{"compound": "MgNi7Sb2", "space_group": "I4/mmm", "method": "r2SCAN", "g(E_F) [per eV per atom]": 0.73}
{"compound": "SnY3Se2", "space_group": "Immm, no. 71", "method": "r2SCAN+rVV10", "g(E_F) [per eV per atom]": 0.29}